DFT results

Rh(111) with its terrace covered by 1.0 Cl per nm², etch step *RhCl + *Cl → RhCl2(g) (the Rh is an adatom, and takes Cl from the terrace), lateral cell area of 0.99 nm²; r²SCAN+rVV10 (remark: r2SCAN+rVV10's magnetism here may be an artefact); Rh-Cl distance at the transition state (a bond that the reaction forms) 2.99 Å; Rh-Cl distance at the transition state (a bond that the reaction breaks, shorter of two) 2.57 Å; Rh-Cl distance at the transition state (a bond that the reaction breaks, longer of two) 4.42 Å; lower bound on the transition state's imaginary frequency 90 cm-1